formula; system; method; remark; ²H quadrupole coupling constant C_Q [MHz]; quadrupole asymmetry parameter η
amorphous oxide of In and Zn in the atomic ratio 1:2; "H atom (of a hydroxyl; nearest O at 0.986 and 1.74 Å; its O has Zn at 1.99 Å (which has 4 O), Zn at 2.03 Å (4 O), Zn at 2.12 Å (6 O)) at interstitial H (charge +1; as a hydroxyl; nearest metals Zn at 2.3 Å, Zn at 2.4 Å, In at 2.5 Å, Zn at 2.5 Å and Zn at 2.6 Å)"; HSE06 on r2SCAN geometries; "such values missed their lab check, which had only other elements; a learned potential made the glass"; 0.224; 0.05
amorphous In-Ga-Zn oxide (In:Ga:Zn = 10:1:1); "H atom (neighbours In at 1.82 Å (which has 5 O), In at 1.99 Å (4 O); nearest O at 2.60 and 2.66 Å) at an O vacancy with one H 2.6 Å away (charge -1; as H on metal; the missing O was bonded to 3 In; the metals nearest to the vacant site are In at 1.9 Å, In at 2.2 Å, In at 2.3 Å, In at 2.9 Å and Zn at 3.2 Å)"; DFT (r2SCAN); "such values missed their lab check, which had only other elements; a learned potential made the glass; it may ionize in a larger cell; metals trap two of the electrons, and in HSE06 such forms are almost never as stable as charge +1"; 0.061; 0.23
amorphous In-Ga-Zn oxide (In:Ga:Zn = 1:4:1); "H atom (neighbours Ga at 1.57 Å (which has 3 O); nearest O at 2.63 and 2.69 Å) at an O vacancy holding two H (charge +2; as one H on metal and a hydroxyl; the missing O was bonded to 2 Ga and 1 Zn; nearest metals Ga at 1.9 Å, Ga at 2.2 Å, Zn at 2.6 Å, Ga at 3.0 Å and Ga at 3.6 Å)"; LAK on r2SCAN geometries; "such values missed their lab check, which had only other elements; a learned potential made the glass"; 0.077; 0.16
amorphous oxide of Ga and Zn in the atomic ratio 5:1; "H atom (of a hydroxyl; nearest O at 0.972 and 2.17 Å; its O has Ga at 1.89 Å (which has 4 O), Ga at 1.92 Å (4 O)) at interstitial H (charge +1; as a hydroxyl; nearest metals Ga at 2.4 Å, Ga at 2.5 Å, Ga at 2.9 Å, Ga at 3.1 Å and Zn at 3.3 Å)"; LAK on r2SCAN geometries; "such values missed their lab check, which had only other elements; a learned potential made the glass"; 0.276; 0.10
In-Ga-Zn oxide (amorphous, 2:1:1 metal atomic ratio); "H atom (neighbours In at 1.84 Å (which has 5 O), Ga at 1.89 Å (5 O); nearest O at 2.35 and 2.48 Å) at interstitial H (charge -1; as H on metal; nearest metals In at 1.8 Å, Ga at 1.9 Å, Ga at 2.7 Å, Ga at 3.2 Å and In at 3.2 Å)"; DFT (r2SCAN); "such values missed their lab check, which had only other elements; a learned potential made the glass; the structure isn't a minimum in HSE06; usually not the lowest form at this charge; includes a lasting rearrangement of the glass"; 0.059; 0.23
In-Ga-Zn oxide (amorphous, 3:1:2 metal atomic ratio); "H atom (neighbours Zn at 1.64 Å (which has 3 O), Zn at 1.90 Å (4 O); nearest O at 2.78 and 2.83 Å; H at 1.88 Å) at two interstitial H from a split H2 (charge 0; as one H on metal and a hydroxyl; the metals nearest to either H are Zn at 1.6 Å, Zn at 1.9 Å, Ga at 2.3 Å, Zn at 2.5 Å and In at 2.7 Å)"; HSE06 on r2SCAN geometries; "such values missed their lab check, which had only other elements; a learned potential made the glass; includes a lasting rearrangement of the glass"; 0.052; 0.48
In-Ga-Zn oxide (amorphous, 1:2:1 metal atomic ratio); "H atom (neighbours Ga at 1.62 Å (which has 4 O), Zn at 2.05 Å (4 O); nearest O at 2.63 and 2.72 Å) at an O vacancy holding two H (charge 0; as two H on metals; the missing O was bonded to 2 Ga and 1 Zn; nearest metals Ga at 1.7 Å, Zn at 2.6 Å, Ga at 2.6 Å, Ga at 3.1 Å and Ga at 3.1 Å)"; LAK on r2SCAN geometries; "such values missed their lab check, which had only other elements; a learned potential made the glass; includes a lasting rearrangement of the glass"; 0.059; 0.28
amorphous InGaZnO4 (a-InGaZnO4); "H atom (neighbours Ga at 1.69 Å (which has 4 O), In at 1.98 Å (4 O); nearest O at 2.40 and 2.48 Å) at an O vacancy holding one H (charge -1; as H on metal; the missing O was bonded to 1 In, 1 Ga and 1 Zn; nearest metals Ga at 1.7 Å, Zn at 1.7 Å, In at 2.4 Å, Ga at 2.6 Å and In at 2.9 Å)"; LAK on r2SCAN geometries; "such values missed their lab check, which had only other elements; a learned potential made the glass; it may ionize in a larger cell; metals trap two of the electrons, and in HSE06 such forms are almost never as stable as charge +1"; 0.074; 0.17
amorphous Ga-Zn oxide (Ga:Zn = 1:2); "H atom (of a hydroxyl; nearest O at 0.984 and 1.71 Å; its O has Zn at 1.91 Å (which has 4 O), Zn at 1.96 Å (4 O)) at interstitial H (charge +1; as a hydroxyl; nearest metals Zn at 2.3 Å, Zn at 2.4 Å, Ga at 2.5 Å, Zn at 2.8 Å and Zn at 3.0 Å)"; DFT (r2SCAN); "such values missed their lab check, which had only other elements; a learned potential made the glass"; 0.230; 0.14
amorphous oxide of Ga and Zn in the atomic ratio 2:1; "H atom (neighbours Zn at 1.63 Å (which has 3 O), Ga at 1.76 Å (4 O); nearest O at 2.32 and 2.57 Å) at an O vacancy holding two H (charge +2; as one H on metal and a hydroxyl; the missing O was bonded to 2 Ga and 2 Zn; nearest metals Ga at 1.9 Å, Zn at 1.9 Å, Ga at 2.4 Å, Zn at 2.5 Å and Zn at 3.3 Å)"; HSE06 on r2SCAN geometries; "such values missed their lab check, which had only other elements; a learned potential made the glass"; 0.078; 0.24
amorphous oxide of Ga and Zn in the atomic ratio 1:5; "H atom (of a hydroxyl; nearest O at 0.991 and 1.77 Å; its O has Zn at 1.92 Å (which has 4 O), Zn at 1.95 Å (4 O)) at interstitial H (charge +1; as a hydroxyl; nearest metals Zn at 2.5 Å, Zn at 2.5 Å, Zn at 2.6 Å, Zn at 2.8 Å and Zn at 2.9 Å)"; LAK on r2SCAN geometries; "such values missed their lab check, which had only other elements; a learned potential made the glass; includes a lasting rearrangement of the glass"; 0.214; 0.06
amorphous In2O3 (a-In2O3); "H atom (of a hydroxyl; nearest O at 0.969 and 2.34 Å; its O has In at 2.35 Å (which has 7 O), In at 2.43 Å (5 O), In at 2.46 Å (5 O)) at interstitial H (charge -1; as a hydroxyl; nearest metals In at 2.6 Å, In at 2.7 Å, In at 2.8 Å, In at 2.8 Å and In at 2.9 Å)"; DFT (r2SCAN); "such values missed their lab check, which had only other elements; a learned potential made the glass; metals trap two of the electrons, and in HSE06 such forms are almost never as stable as charge +1; includes a lasting rearrangement of the glass"; 0.298; 0.03
amorphous In-Zn oxide (In:Zn = 1:5); "H atom (neighbours Zn at 1.66 Å (which has 3 O), Zn at 1.68 Å (3 O); nearest O at 2.56 and 2.59 Å) at interstitial H (charge -1; as H on metal; nearest metals Zn at 1.7 Å, Zn at 1.7 Å, Zn at 2.6 Å, In at 2.6 Å and In at 3.3 Å)"; LAK on r2SCAN geometries; "such values missed their lab check, which had only other elements; a learned potential made the glass; usually not the lowest form at this charge"; -0.046; 0.53
amorphous oxide of Ga and Zn in the atomic ratio 1:1; "H atom (neighbours Zn at 1.60 Å (which has 3 O), Zn at 1.82 Å (4 O); nearest O at 2.43 and 2.67 Å) at interstitial H (charge -1; as H on metal; nearest metals Zn at 1.6 Å, Zn at 1.8 Å, Ga at 2.9 Å, Zn at 3.2 Å and Zn at 3.3 Å)"; LAK on r2SCAN geometries; "such values missed their lab check, which had only other elements; a learned potential made the glass; usually not the lowest form at this charge"; 0.050; 0.69
In-Ga-Zn oxide (amorphous, 2:3:1 metal atomic ratio); "H atom (neighbours Ga at 1.67 Å (which has 3 O), In at 1.82 Å (3 O); nearest O at 2.62 and 2.67 Å) at an O vacancy holding one H (charge +1; as H on metal; the missing O was bonded to 2 In and 1 Ga; nearest metals Ga at 1.9 Å, In at 1.9 Å, In at 2.5 Å, Ga at 2.9 Å and Zn at 3.0 Å)"; LAK on r2SCAN geometries; "such values missed their lab check, which had only other elements; a learned potential made the glass"; 0.100; 0.08
amorphous In-Ga-Zn oxide (In:Ga:Zn = 1:3:2); "H atom (neighbours Ga at 1.56 Å (which has 3 O), Zn at 1.78 Å (4 O); nearest O at 2.37 and 2.53 Å) at interstitial H (charge -1; as H on metal; nearest metals Ga at 1.6 Å, Zn at 1.8 Å, Ga at 3.1 Å, In at 3.2 Å and Ga at 3.3 Å)"; HSE06 on r2SCAN geometries; "such values missed their lab check, which had only other elements; a learned potential made the glass; usually not the lowest form at this charge"; 0.104; 0.13
amorphous Ga2O3; "H atom (neighbours Ga at 1.77 Å (which has 4 O), Ga at 1.77 Å (4 O); nearest O at 2.48 and 2.53 Å) at an O vacancy holding two H (charge +2; as one H on metal and a hydroxyl; the missing O was bonded to 3 Ga; nearest metals Ga at 1.8 Å, Ga at 1.8 Å, Ga at 2.3 Å, Ga at 2.9 Å and Ga at 3.3 Å)"; LAK on r2SCAN geometries; "such values missed their lab check, which had only other elements; a learned potential made the glass"; 0.066; 0.39
amorphous oxide of In and Zn in the atomic ratio 5:1; "H atom (of a hydroxyl; nearest O at 0.988 and 2.61 Å; its O has Zn at 2.02 Å (which has 4 O), In at 2.19 Å (5 O), In at 2.35 Å (6 O); H at 1.46 Å) at two interstitial H from a split H2 (charge 0; as one H on metal and a hydroxyl; the metals nearest to either H are In at 1.8 Å, Zn at 2.3 Å, In at 2.6 Å, In at 2.8 Å and In at 3.2 Å)"; LAK on r2SCAN geometries; "such values missed their lab check, which had only other elements; a learned potential made the glass"; 0.225; 0.04
amorphous In-Ga oxide (In:Ga = 2:1); "H atom (of a hydroxyl; nearest O at 1.014 and 1.52 Å; its O has Ga at 1.86 Å (which has 5 O), Ga at 1.96 Å (6 O)) at an O vacancy holding two H (charge +2; as one H on metal and a hydroxyl; the missing O was bonded to 1 In and 2 Ga; nearest metals Ga at 1.8 Å, Ga at 2.0 Å, In at 2.6 Å, In at 3.3 Å and In at 3.3 Å)"; DFT (r2SCAN); "such values missed their lab check, which had only other elements; a learned potential made the glass; includes a lasting rearrangement of the glass"; 0.157; 0.17
amorphous oxide of In and Ga in the atomic ratio 1:2; "H atom (neighbours Ga at 1.58 Å (which has 3 O), In at 2.36 Å (5 O); nearest O at 2.75 and 2.77 Å) at an O vacancy holding one H (charge -1; as H on metal; the missing O was bonded to 2 In and 1 Ga; nearest metals Ga at 1.6 Å, In at 2.4 Å, In at 2.5 Å, Ga at 3.2 Å and Ga at 3.4 Å)"; LAK on r2SCAN geometries; "such values missed their lab check, which had only other elements; a learned potential made the glass; metals trap two of the electrons, and in HSE06 such forms are almost never as stable as charge +1; includes a lasting rearrangement of the glass"; 0.082; 0.13
amorphous In-Ga oxide (In:Ga = 1:1); "H atom (of a hydroxyl; nearest O at 0.971 and 1.90 Å; its O has Ga at 1.99 Å (which has 5 O), In at 2.29 Å (6 O)) at interstitial H (charge -1; as a hydroxyl; nearest metals Ga at 2.4 Å, In at 2.5 Å, In at 2.6 Å, Ga at 3.1 Å and In at 3.2 Å)"; LAK on r2SCAN geometries; "such values missed their lab check, which had only other elements; a learned potential made the glass; metals trap two of the electrons, and in HSE06 such forms are almost never as stable as charge +1; includes a lasting rearrangement of the glass"; 0.274; 0.02
amorphous oxide of In and Ga in the atomic ratio 1:5; "H atom (neighbours Ga at 1.61 Å (which has 3 O), In at 1.97 Å (5 O); nearest O at 2.54 and 2.55 Å) at an O vacancy holding one H (charge +1; as H on metal; the missing O was bonded to 1 In and 2 Ga; nearest metals Ga at 1.7 Å, In at 2.1 Å, Ga at 2.3 Å, Ga at 3.2 Å and Ga at 3.4 Å)"; HSE06 on r2SCAN geometries; "such values missed their lab check, which had only other elements; a learned potential made the glass"; 0.084; 0.12
amorphous In-Ga-Zn oxide (In:Ga:Zn = 2:1:3); "H atom (neighbours Zn at 1.59 Å (which has 3 O), In at 2.19 Å (5 O); nearest O at 2.51 and 2.69 Å) at an O vacancy holding two H (charge 0; as two H on metals; the missing O was bonded to 1 Ga and 3 Zn; nearest metals Zn at 1.9 Å, Zn at 2.0 Å, Zn at 2.5 Å, Ga at 3.2 Å and Zn at 3.3 Å)"; LAK on r2SCAN geometries; "such values missed their lab check, which had only other elements; a learned potential made the glass"; 0.059; 0.30
In-Ga-Zn oxide (amorphous, 5:1:6 metal atomic ratio); "H atom (of a hydroxyl; nearest O at 0.969 and 2.35 Å; its O has In at 2.19 Å (which has 5 O), In at 2.19 Å (6 O), In at 2.25 Å (5 O)) at interstitial H (charge +1; as a hydroxyl; nearest metals In at 2.5 Å, In at 2.6 Å, In at 2.7 Å, Ga at 2.7 Å and Zn at 3.0 Å)"; DFT (r2SCAN); "such values missed their lab check, which had only other elements; a learned potential made the glass"; 0.292; 0.03
In-Ga-Zn oxide (amorphous, 3:1:1 metal atomic ratio); "H atom (neighbours Zn at 1.67 Å (which has 3 O), In at 1.94 Å (5 O); nearest O at 2.49 and 2.62 Å; H at 2.30 Å) at an O vacancy holding two H (charge 0; as two H on metals; the missing O was bonded to 3 In and 1 Zn; nearest metals In at 2.1 Å, In at 2.1 Å, Zn at 2.3 Å, In at 2.5 Å and Zn at 2.9 Å)"; DFT (r2SCAN); "such values missed their lab check, which had only other elements; a learned potential made the glass"; 0.068; 0.15
In-Ga-Zn oxide (amorphous, 2:1:2 metal atomic ratio); "H atom (of a hydroxyl; nearest O at 0.979 and 1.86 Å; its O has In at 2.07 Å (which has 6 O), In at 2.17 Å (5 O)) at interstitial H (charge +1; as a hydroxyl; nearest metals In at 2.5 Å, In at 2.5 Å, In at 2.7 Å, Zn at 3.0 Å and In at 3.3 Å)"; LAK on r2SCAN geometries; "such values missed their lab check, which had only other elements; a learned potential made the glass"; 0.247; 0.05
In-Ga-Zn oxide (amorphous, 4:1:1 metal atomic ratio); "H atom (of a hydroxyl; nearest O at 0.987 and 2.39 Å; its O has In at 2.23 Å (which has 5 O), In at 2.24 Å (6 O), In at 2.27 Å (6 O); H at 1.62 Å) at two interstitial H from a split H2 (charge 0; as one H on metal and a hydroxyl; the metals nearest to either H are In at 1.8 Å, In at 2.6 Å, In at 2.6 Å, In at 2.6 Å and In at 2.7 Å)"; HSE06 on r2SCAN geometries; "such values missed their lab check, which had only other elements; a learned potential made the glass"; 0.242; 0.05
In-Ga-Zn oxide (amorphous, 1:3:6 metal atomic ratio); "H atom (neighbours Zn at 1.69 Å (which has 3 O), Zn at 1.72 Å (2 O); nearest O at 2.60 and 2.63 Å) at an O vacancy holding one H (charge -1; as H on metal; the missing O was bonded to 1 Ga and 3 Zn; nearest metals Zn at 1.5 Å, Ga at 1.7 Å, Zn at 2.0 Å, Zn at 2.3 Å and Ga at 3.5 Å)"; HSE06 on r2SCAN geometries; "such values missed their lab check, which had only other elements; a learned potential made the glass; metals trap two of the electrons, and in HSE06 such forms are almost never as stable as charge +1"; 0.055; 0.36